| Compound | System | Theory | Remark | Enthalpy of mixing from the two-dimensional end members HfTiSe<sub>4</sub> and HfTiTe<sub>4</sub> of the same structure type [meV per atom] |
|---|---|---|---|---|
| ordered Hf<sub>0.5</sub>Ti<sub>0.5</sub>Te<sub>1.5</sub>Se<sub>0.5</sub> | two-dimensional crystal | DFT-LDA | doubtful: it includes the strain energy of another functional's geometry | 1.747 |
| HfTiTe2Se2 | sheet | SevenNet-0 (machine-learned potential) | - | 7.524 |